DFT results

At the r²SCAN level, In6WO12 [R-3] shows a magnetic moment per atom of 0.00 μB per atom.
According to r²SCAN, Pd₅SnSi (palladium tin silicide) [P4/mmm, #123] has a magnetic moment per atom of 0.00 μB per atom.